{"compound": "tetragonal RbLiSe(100)", "space_group": "P4/nmm", "system": "6.8 Å film", "method": "vdW-DF-C09", "remark": "doubtful: it includes the strain energy of another functional's geometry", "surface energy [J/m²]": 0.5}
{"compound": "rhombohedral Y3C2(11-20)", "space_group": "R-3m", "system": "5.4 Å film", "method": "vdW-DF3-opt2", "remark": "doubtful: it includes the strain energy of another functional's geometry", "surface energy [J/m²]": 1.6}
{"compound": "orthorhombic ZrSnS4(110)", "space_group": "Imma", "system": "7.7 Å film", "method": "DFT (LDA)", "remark": "doubtful: it includes the strain energy of another functional's geometry", "surface energy [J/m²]": 0.5}
{"compound": "C40 CrSi2(0001)", "system": "10.5 Å film", "method": "DFT (LDA)", "remark": "doubtful: it includes the strain energy of another functional's geometry", "surface energy [J/m²]": 2.2}
{"compound": "trigonal BaCaAg2Zn2(11-20)", "space_group": "P-3m1", "system": "4.7 Å film", "method": "GAM", "remark": "doubtful: it includes the strain energy of another functional's geometry", "surface energy [J/m²]": 0.6}
{"compound": "orthorhombic Ba4P2O(110)", "space_group": "Cmce", "system": "16.2 Å film", "method": "DFT-r2SCAN", "surface energy [J/m²]": 0.6}
{"compound": "tetragonal ErFe2B2(100)", "space_group": "I4/mmm", "system": "3.6 Å film", "method": "MACE-MPA-0 (machine-learned potential)", "surface energy [J/m²]": 2.0}
{"compound": "tetragonal PrCu2Sn2(100)", "space_group": "P4/nmm", "system": "4.4 Å film", "method": "DFT-PBEsol", "surface energy [J/m²]": 1.0}
{"compound": "orthorhombic CsRbAu2(110)", "space_group": "Amm2", "system": "12.1 Å film", "method": "revTPSS", "remark": "doubtful: it includes the strain energy of another functional's geometry", "surface energy [J/m²]": 0.2}
{"compound": "hexagonal Hf4AlC2Te(11-20)", "space_group": "P-6m2", "system": "8.4 Å film", "method": "r2SCAN+SOC", "remark": "doubtful: it includes the strain energy of another functional's geometry", "surface energy [J/m²]": 1.8}
{"compound": "tetragonal NiAl4(110)", "space_group": "I4/mmm", "system": "7.8 Å film", "method": "HISS", "remark": "doubtful: it includes the strain energy of another functional's geometry", "surface energy [J/m²]": 1.5}
{"compound": "hexagonal Sc3Pt2Ga3(10-10)", "space_group": "P-62m", "system": "6.1 Å film", "method": "DFT-HSE06", "remark": "doubtful: it includes the strain energy of another functional's geometry", "surface energy [J/m²]": 1.7}
{"compound": "MgSc3Zn", "space_group": "Cmcm", "system": "(110) surface, 9.1 Å film", "method": "DFT-r2SCAN", "surface energy [J/m²]": 1.3}
{"compound": "monoclinic Y5HfN6(010)", "space_group": "C2/m", "system": "10.1 Å film", "method": "optB88-vdW", "remark": "doubtful: it includes the strain energy of another functional's geometry", "surface energy [J/m²]": 2.3}
{"compound": "monoclinic GaAl4P4As(010)", "space_group": "Cm", "system": "3.9 Å film", "method": "DFT-r2SCAN", "surface energy [J/m²]": 0.8}
{"compound": "monoclinic HfTi4C2N3(001)", "space_group": "C2/m", "system": "4.8 Å film", "method": "DFT-HSE06", "remark": "doubtful: it includes the strain energy of another functional's geometry", "surface energy [J/m²]": 2.7}